Computed values

PBEsol on rescaled r2SCAN geometries run on Ti2CN [I41/amd], O trapped at a vacancy of C, O next to 6 Ti, one N atom moved from its own site to a site of C, including the vacancy's formation, O taken from H2O with release of H2, removed C referred to the pure element (remark: not checked against measurements) finished: energy of solution ΔE_sol (ZPE not included) = -1.11 eV, heat of solution with the ZPE correction calculated in r2SCAN = -1.33 eV